First-principles data

[r2SCAN+rVV10] bare amorphous Al2O3, ligand transfer O* + NbCl5 → O-NbCl4* + Cl*, which hands Cl to a top Al atom (originally bonded to 3 O), 1.11 nm² cell (remark: one patch of a glass that a learned potential made): q_TS(O) of the reacting atom (Bader) = -1.67 e, q_TS(Al) of the reacting atom (Bader) = 2.56 e, q_TS(Nb) of the reacting atom (Bader) = 2.50 e, q_TS(Cl) of the reacting atom (Bader) = -0.81 e
[r2SCAN+rVV10] hydroxylated bixbyite In2O3(111) (3.4 bridging OH nm⁻²), reaction O-H* + O-In(NMe2)2* → (O)2In(NMe2)* + HNMe2 (later ligand exchange; following O-H* + In(NMe2)3 → O-In(NMe2)2* + HNMe2; the grafted In is bonded to two O of the surface), 1.78 nm² cell: Bader atomic charge Q(O) of the reacting atom in the transition-state structure = -1.28 e, Bader atomic charge Q(H) of the reacting atom in the transition-state structure = 0.56 e, Bader atomic charge Q(In) of the reacting atom in the transition-state structure = 1.68 e, Bader atomic charge Q(N) of the reacting atom in the transition-state structure = -1.16 e